DFT results

compound, space group, system, theory, remark, result
rutile TiO2, "P42/mnm, tetragonal", "Y substituting for Ti, q = 0, S = 1/2, approximately C1 symmetry", DD-PBE0 on HSE06 geometries, -, total spin population on the O atoms 1.07 electrons; total spin population on the Ti atoms -0.07 electrons; total spin population on the Y atoms 0.00 electrons
monoclinic ZrO2, -, "defect pair of an O monovacancy and Sc substituting for Zr, defect charge 0, S = 1/2, O position (3 × Zr, d_avg = 2.09 Å), ~C1 point symmetry", HSE, -, total spin population on the O atoms 0.30 electrons; total spin population on the Sc atoms 0.12 electrons; total spin population on the Zr atoms 0.57 electrons
rutile SnO2, P42/mnm, "W on Sn's site, charge +1, spin 1/2, about D2h symmetry", PBEsol on HSE06 geometries, sensitive to the k-mesh, total spin population on the O atoms 0.23 electrons; total spin population on the Sn atoms 0.10 electrons; total spin population on the W atoms 0.67 electrons
wurtzite ZnO, "P63mc, hexagonal", "Ru substituting for Zn, q = 0, S = 2, approx. Cs point group", r2SCAN on HSE06 geometries, -, total spin population on the O atoms 0.72 electrons; total spin population on the Ru atoms 3.18 electrons; total spin population on the Zn atoms 0.10 electrons
α-quartz SiO2, P3221, "Re on Si's site, charge +2, spin 1/2, about C2 symmetry", PBEsol on HSE06 geometries, -, total spin population on the O atoms 0.37 electrons; total spin population on the Re atoms 0.61 electrons; total spin population on the Si atoms 0.02 electrons
bixbyite Y2O3, -, "Si substituting for Y, defect charge +2, S = 1/2, Y position (6 × O, d_avg = 2.28 Å), ~C1 point symmetry", r2SCAN on HSE06 geometries, -, total spin population on the O atoms 1.03 electrons; total spin population on the Si atoms 0.00 electrons; total spin population on the Y atoms -0.03 electrons